DFT results

Formula  Case  Functional  Remark  Result
bare tetragonal SrTiO3(001), SrO-ended  ordered monolayer of the carboxylic acid C9H18O2 (R-COOH → RCOO* + H*, R = octyl, H* on a surface anion), surface density 3.3 molecules per nm², 1 in each cell  rev-vdW-DF2  -  number of gauche defects in the tails 0 per cell; average number of bonds to the surface 4 per molecule; average O–Sr bond length (molecule–surface) 2.68 Å
unmodified palladium (111)  ordered monolayer of the amine C18H39N (R-NH2 → RNH2*, R = octadecyl), surface density 3.81 molecules per nm², 1 in each cell  rev-vdW-DF2  r2SCAN+rVV10's magnetism here may be an artefact  number of gauche defects in the tails 0 per cell; average number of bonds to the surface 1 per molecule; adsorbate–surface N–Pd bond length 2.17 Å
unmodified aluminum (111)  ordered monolayer of the carboxylic acid C9H18O2 (R-COOH → RCOO* + ½ H2, R = octyl), surface density 4.84 molecules per nm², 1 in each cell  rev-vdW-DF2  -  number of gauche defects in the tails 0 per cell; average number of bonds to the surface 2 per molecule; average O–Al bond length (molecule–surface) 1.92 Å
bare Rh(111)  ordered monolayer of the phosphonic acid C11H26NO3P (R-PO(OH)2 → RPO3H* + ½ H2, R = 11-aminoundecyl), 3.22 molecules per nm², 1 per cell  rev-vdW-DF2  -  number of gauche defects in the tails 0 per cell; average number of bonds to the surface 2 per molecule; average O–Rh bond length (molecule–surface) 2.12 Å
adsorbate-free monoclinic ZrO2(-111) surface  ordered monolayer of the carboxylic acid C12H22O2 (R-COOH → RCOO* + H*, R = undec-10-enyl, H* on a surface anion), surface density 2.25 molecules per nm², 1 in each cell  rev-vdW-DF2  -  number of gauche defects in the tails 0 per cell; average number of bonds to the surface 2 per molecule; average O–Zr bond length (molecule–surface) 2.24 Å
adsorbate-free AlN(10-10)  ordered monolayer of the sulfonic acid C12H26O3S (R-SO3H → RSO3* + H*, R = dodecyl, H* on a surface anion), surface density 4.32 molecules per nm², 2 in each cell  rev-vdW-DF2  -  number of gauche defects in the tails 0 per cell; average number of bonds to the surface 1.5 per molecule; average O–Al bond length (molecule–surface) 1.85 Å
bare Ta(110)  ordered monolayer of the alkyne C12H5F17 (R-C≡CH → RCC* + ½ H2, R = 1H,1H,2H,2H-perfluorodecyl), 2.61 molecules per nm², 1 per cell  rev-vdW-DF2  -  number of gauche defects in the tails 1 per cell; average number of bonds to the surface 6 per molecule; average C–Ta bond length (molecule–surface) 2.23 Å
unmodified silver (111)  ordered monolayer of the amine C12H27N (R-NH2 → RNH2*, R = dodecyl), surface density 5.56 molecules per nm², 2 in each cell  rev-vdW-DF2  not every molecule is bonded to the surface  number of gauche defects in the tails 0 per cell; average number of bonds to the surface 0.5 per molecule; adsorbate–surface N–Ag bond length 2.40 Å
bare CoSi2(111), ending in a Si-Co-Si trilayer  ordered monolayer of the carboxylic acid C13H26O2 (R-COOH → RCOO* + ½ H2, R = dodecyl), surface density 3.28 molecules per nm², 2 in each cell  rev-vdW-DF2  -  number of gauche defects in the tails 0 per cell; average number of bonds to the surface 2 per molecule; average O–Si bond length (molecule–surface) 1.83 Å; adsorbate–surface O–Co bond length 2.00 Å
bare monoclinic HfO2(001)  ordered monolayer of the carboxylic acid C12H25NO2 (R-COOH → RCOO* + H*, R = 11-aminoundecyl, H* on a surface anion), 2.53 molecules per nm², 2 per cell  rev-vdW-DF2  includes a rearrangement of the surface  number of gauche defects in the tails 0 per cell; average number of bonds to the surface 2 per molecule; average O–Hf bond length (molecule–surface) 2.18 Å
unmodified rhenium (0001)  ordered monolayer of the carboxylic acid C13H26O2 (R-COOH → RCOO* + ½ H2, R = dodecyl), surface density 5.08 molecules per nm², 1 in each cell  rev-vdW-DF2  -  number of gauche defects in the tails 0 per cell; average number of bonds to the surface 2 per molecule; average O–Re bond length (molecule–surface) 2.13 Å
hexagonal 4H-SiC(0001) with one OH per top-layer Si  ordered monolayer of the aminosilane C15H35NSi (O-H* + R-SiMe2(NMe2) → O-SiMe2R* + HNMe2, R = undecyl), surface density 3.05 molecules per nm², 1 in each cell  rev-vdW-DF2  on the hexagonally stacked one of this polytype's two terraces; the reference surface relaxed to a lower form  number of gauche defects in the tails 1 per cell; average number of bonds to the surface 1 per molecule; adsorbate–surface Si–O bond length 1.69 Å
unmodified ruthenium (10-10)  ordered monolayer of the carboxylic acid C5H10O2 (R-COOH → RCOO* + ½ H2, R = butyl), surface density 3.49 molecules per nm², 2 in each cell  rev-vdW-DF2  -  number of gauche defects in the tails 0 per cell; average number of bonds to the surface 2 per molecule; average O–Ru bond length (molecule–surface) 2.07 Å
clean wz-ZnO(10-10) surface  ordered monolayer of the thiol C11H24OS (R-SH → RS* + H*, R = 11-hydroxyundecyl, H* on a surface anion), surface density 3.98 molecules per nm², 2 in each cell  rev-vdW-DF2  -  number of gauche defects in the tails 0 per cell; average number of bonds to the surface 1.5 per molecule; average S–Zn bond length (molecule–surface) 2.34 Å
β-Si3N4(0001) surface bearing 6.0 OH and 6.0 NH per square nanometer  ordered monolayer of the silanetriol C11H24O3Si (O-H* + R-Si(OH)3 → O-Si(OH)2R* + H2O, R = undec-10-enyl), surface density 4 molecules per nm², 2 in each cell  rev-vdW-DF2  the silanes aren't cross-linked  number of gauche defects in the tails 0 per cell; average number of bonds to the surface 1 per molecule; average Si–O bond length (molecule–surface) 1.65 Å
diamond(111) with each outermost C atom bearing one H  ordered monolayer of the alkene C14H28 (C-H* + R-CH=CH2 → C-CH2CH2R*, R = dodecyl), surface density 5.21 molecules per nm², 2 in each cell  rev-vdW-DF2  -  number of gauche defects in the tails 0 per cell; average number of bonds to the surface 1 per molecule; mean bond length from the molecule's C to the surface's C 1.58 Å
unmodified gold (111)  ordered monolayer of the sulfonic acid C10H5F17O3S (R-SO3H → RSO3* + ½ H2, R = 1H,1H,2H,2H-perfluorodecyl), surface density 2.29 molecules per nm², 1 in each cell  rev-vdW-DF2  without the herringbone reconstruction  number of gauche defects in the tails 0 per cell; average number of bonds to the surface 3 per molecule; average O–Au bond length (molecule–surface) 2.42 Å
bare W(110)  ordered monolayer of the alcohol C10H5F17O (R-OH → RO* + ½ H2, R = 1H,1H,2H,2H-perfluorodecyl), 2.36 molecules per nm², 1 per cell  rev-vdW-DF2  -  number of gauche defects in the tails 0 per cell; average number of bonds to the surface 3 per molecule; average O–W bond length (molecule–surface) 2.22 Å
clean rutile SnO2(110)  ordered monolayer of the amine C12H27N (R-NH2 → RNH2*, R = dodecyl), surface density 4.66 molecules per nm², 2 in each cell  rev-vdW-DF2  sensitive to the slab's thickness; not every molecule is bonded to the surface  number of gauche defects in the tails 0 per cell; average number of bonds to the surface 0.5 per molecule; adsorbate–surface N–Sn bond length 2.26 Å
H-terminated Si(111) (one H per surface Si atom)  ordered monolayer of the alkene C13H27N (Si-H* + R-CH=CH2 → Si-CH2CH2R*, R = 11-aminoundecyl), surface density 3.13 molecules per nm², 2 in each cell  rev-vdW-DF2  -  number of gauche defects in the tails 0 per cell; average number of bonds to the surface 1 per molecule; average C–Si bond length (molecule–surface) 1.92 Å
bare rutile GeO2(110)  ordered monolayer of the alcohol C4H10O (R-OH → RO* + H*, R = butyl, H* on a surface anion), 4.2 molecules per nm², 3 per cell  rev-vdW-DF2  sensitive to the slab's thickness; protons moved, so the layer isn't quite the equation's product  number of gauche defects in the tails 0 per cell; average number of bonds to the surface 1 per molecule; average O–Ge bond length (molecule–surface) 1.93 Å
unmodified platinum (111)  ordered monolayer of the sulfonic acid C8H18O3S (R-SO3H → RSO3* + ½ H2, R = octyl), surface density 5 molecules per nm², 1 in each cell  rev-vdW-DF2  includes a rearrangement of the surface  number of gauche defects in the tails 0 per cell; average number of bonds to the surface 2 per molecule; average O–Pt bond length (molecule–surface) 2.18 Å
adsorbate-free MgO(100)  ordered monolayer of the sulfonic acid C10H5F17O3S (R-SO3H → RSO3* + H*, R = 1H,1H,2H,2H-perfluorodecyl, H* on a surface anion), surface density 2.84 molecules per nm², 1 in each cell  rev-vdW-DF2  -  number of gauche defects in the tails 0 per cell; average number of bonds to the surface 2 per molecule; average O–Mg bond length (molecule–surface) 2.12 Å
bare θ-TaN(0001), ending in Ta  ordered monolayer of the carboxylic acid C13H26O2 (R-COOH → RCOO* + ½ H2, R = dodecyl), 5.38 molecules per nm², 2 per cell  rev-vdW-DF2  a carboxylate has bent over, and binds through its carbon too  number of gauche defects in the tails 0 per cell; average number of bonds to the surface 3.5 per molecule; average O–Ta bond length (molecule–surface) 2.03 Å; average C–Ta bond length (molecule–surface) 2.45 Å